[PET-OMat-S (machine-learned potential)] TaMnAu₆ [C2/m]: Hill shear modulus = 36.54 GPa, Young's modulus (Voigt–Reuss–Hill average) = 101.1 GPa, polycrystalline Poisson's ratio ν (Hill average) = 0.383, polycrystalline longitudinal sound velocity = 3.384 km/s, shear sound speed (polycrystalline) = 1.472 km/s, Debye temperature derived from elastic moduli = 190.8 K
[PET-OMat-S (machine-learned potential)] FePd2 [Pnma]: Hill shear modulus = 47.79 GPa, Young's modulus (Voigt–Reuss–Hill average) = 129.3 GPa, polycrystalline Poisson's ratio ν (Hill average) = 0.353, polycrystalline longitudinal sound velocity = 4.530 km/s, shear sound speed (polycrystalline) = 2.159 km/s, Debye temperature derived from elastic moduli = 296.4 K
[BEEF-vdW] Sc₃In₃TiSe₈ [R3̄m]: Hill shear modulus = 21.78 GPa, Young's modulus (Voigt–Reuss–Hill average) = 53.59 GPa, C11 = 73.42 GPa, C12 = 18.33 GPa, C13 = 16.74 GPa, C33 = 51.92 GPa
[MACE-MPA-0 (machine-learned potential)] MgCrGaO4 [Imma] (remark: not the ground state): Hill shear modulus = 84.99 GPa, Young's modulus (Voigt–Reuss–Hill average) = 219.7 GPa, polycrystalline Poisson's ratio ν (Hill average) = 0.293, polycrystalline longitudinal sound velocity = 7.830 km/s, shear sound speed (polycrystalline) = 4.239 km/s, Debye temperature derived from elastic moduli = 642.5 K
[GGA-PBEsol] In₂Al₃AsSb₄ [R3m]: Hill shear modulus = 25.90 GPa, Young's modulus (Voigt–Reuss–Hill average) = 66.52 GPa, C11 = 90.38 GPa, C12 = 34.76 GPa, C13 = 28.60 GPa, C33 = 97.24 GPa
[PET-MAD-S 1.6 (machine-learned potential)] Sc₂AuAl [P4/mmm]: Hill shear modulus = 37.50 GPa, Young's modulus (Voigt–Reuss–Hill average) = 98.30 GPa, C11 = 119.8 GPa, C12 = 71.50 GPa, C13 = 76.37 GPa, C33 = 95.62 GPa
[MEAM (force field)] MnFe3Co [I4mm]: Hill shear modulus = 79.41 GPa, Young's modulus (Voigt–Reuss–Hill average) = 207.3 GPa, C11 = 226.1 GPa, C12 = 153.4 GPa, C13 = 148.6 GPa, C33 = 241.4 GPa
[MACE-MPA-0 (machine-learned potential)] RuCo₄Cu₃ [Pmmm]: Hill shear modulus = 81.77 GPa, Young's modulus (Voigt–Reuss–Hill average) = 212.8 GPa, polycrystalline Poisson's ratio ν (Hill average) = 0.302, polycrystalline longitudinal sound velocity = 5.550 km/s, shear sound speed (polycrystalline) = 2.958 km/s, Debye temperature derived from elastic moduli = 433.2 K
[PET-OMAD-S (machine-learned potential)] MgTaCu₄ [F4̄3m]: Hill shear modulus = 59.75 GPa, Young's modulus (Voigt–Reuss–Hill average) = 156.5 GPa, C11 = 191.3 GPa, C12 = 109.7 GPa, C44 = 77.15 GPa, polycrystalline Poisson's ratio ν (Hill average) = 0.309
[r2SCAN+D3(BJ)] Te₂BiAsCl₂ [Cm]: Hill shear modulus = 13.83 GPa, Young's modulus (Voigt–Reuss–Hill average) = 34.64 GPa, polycrystalline Poisson's ratio ν (Hill average) = 0.252
[EAM (force field)] Co₂AgPd [P2₁/m]: Hill shear modulus = 50.70 GPa, Young's modulus (Voigt–Reuss–Hill average) = 138.0 GPa, polycrystalline Poisson's ratio ν (Hill average) = 0.361, polycrystalline longitudinal sound velocity = 4.806 km/s, shear sound speed (polycrystalline) = 2.243 km/s, Debye temperature derived from elastic moduli = 314.4 K
[MACE-MPA-0 (machine-learned potential)] MnPd6In [Cmmm]: Hill shear modulus = 48.49 GPa, Young's modulus (Voigt–Reuss–Hill average) = 130.1 GPa, highest Gamma-point phonon wavenumber of the calculated cell = 199.8 cm^-1, ΔE vs. I4mm order = -0.540 meV/atom, polycrystalline Poisson's ratio ν (Hill average) = 0.342, polycrystalline longitudinal sound velocity = 4.377 km/s
[MACE-MPA-0 (machine-learned potential)] UFe₄Al [F4̄3m]: Hill shear modulus = 20.03 GPa, Young's modulus (Voigt–Reuss–Hill average) = 57.25 GPa, C11 = 141.2 GPa, C12 = 131.5 GPa, C44 = 46.09 GPa, polycrystalline Poisson's ratio ν (Hill average) = 0.429
[PET-OMat-S (machine-learned potential)] GdCoPb₅ [P4/mmm]: Hill shear modulus = 7.31 GPa, Young's modulus (Voigt–Reuss–Hill average) = 20.87 GPa, C11 = 55.64 GPa, C12 = 49.60 GPa, C13 = 38.92 GPa, C33 = 68.42 GPa
[MACE-MPA-0 (machine-learned potential)] Cr₂TaMoC₄ [P2/m]: Hill shear modulus = 134.2 GPa, Young's modulus (Voigt–Reuss–Hill average) = 347.7 GPa, polycrystalline Poisson's ratio ν (Hill average) = 0.296, polycrystalline longitudinal sound velocity = 7.040 km/s, shear sound speed (polycrystalline) = 3.792 km/s, Debye temperature derived from elastic moduli = 594.2 K
[PET-OMAD-S (machine-learned potential)] In₄GaAs₄Sb [R3m]: Hill shear modulus = 26.06 GPa, Young's modulus (Voigt–Reuss–Hill average) = 67.10 GPa, C11 = 93.26 GPa, C12 = 34.79 GPa, C13 = 29.21 GPa, C33 = 100.2 GPa
[PET-MAD-S 1.6 (machine-learned potential)] CuHfN₂ [I4₁/amd]: Hill shear modulus = 96.86 GPa, Young's modulus (Voigt–Reuss–Hill average) = 250.5 GPa, C11 = 476.9 GPa, C12 = 181.9 GPa, C13 = 140.8 GPa, C33 = 181.6 GPa
[PET-OMAD-S (machine-learned potential)] BaYNaTe₃ [Cmcm], in the BaYAgTe₃ lattice: Hill shear modulus = 21.17 GPa, Young's modulus (Voigt–Reuss–Hill average) = 54.00 GPa, polycrystalline Poisson's ratio ν (Hill average) = 0.275, polycrystalline longitudinal sound velocity = 3.484 km/s, shear sound speed (polycrystalline) = 1.940 km/s, Debye temperature derived from elastic moduli = 204.5 K
[r2SCAN+D3(BJ)] BiI₂ [C2/m]: Hill shear modulus = 6.47 GPa, Young's modulus (Voigt–Reuss–Hill average) = 16.66 GPa, polycrystalline Poisson's ratio ν (Hill average) = 0.287
[PET-OMat-S (machine-learned potential)] Mn₄IrRhSi₂ [P4̄m2]: Hill shear modulus = 111.0 GPa, Young's modulus (Voigt–Reuss–Hill average) = 290.9 GPa, C11 = 412.5 GPa, C12 = 164.5 GPa, C13 = 192.3 GPa, C33 = 381.6 GPa
[PET-MAD-S 1.6 (machine-learned potential)] Ca₂HFBr₂ [P4̄m2] (remark: doubtful: it relaxed to a cell whose proportions differ from the given one's by over 8%): Hill shear modulus = 20.42 GPa, Young's modulus (Voigt–Reuss–Hill average) = 49.78 GPa, C11 = 86.65 GPa, C12 = 15.22 GPa, C13 = 20.07 GPa, C33 = 25.45 GPa
[PET-OMAD-S (machine-learned potential)] Ga₆Al₂As₅Sb₃ [R3m]: Hill shear modulus = 32.71 GPa, Young's modulus (Voigt–Reuss–Hill average) = 82.23 GPa, C11 = 103.4 GPa, C12 = 33.19 GPa, C13 = 30.04 GPa, C33 = 114.8 GPa
[r2SCAN+D3(BJ)] C₁₄H₈Te₂ [P2₁/c]: Hill shear modulus = 4.25 GPa, Young's modulus (Voigt–Reuss–Hill average) = 10.98 GPa, polycrystalline Poisson's ratio ν (Hill average) = 0.293
[PET-OMat-S (machine-learned potential)] CsSnBiBr₆ [P312]: Hill shear modulus = 2.68 GPa, Young's modulus (Voigt–Reuss–Hill average) = 7.29 GPa, C11 = 16.13 GPa, C12 = 11.02 GPa, C13 = 6.26 GPa, C33 = 7.64 GPa